derived from HSE06, and from the study of doping limits (r2SCAN, against HSE06's band edges) run on Zn₂AlSiPSe₄ in C222₁ finished: width of the Fermi-level window between the doping limits = 0.92 eV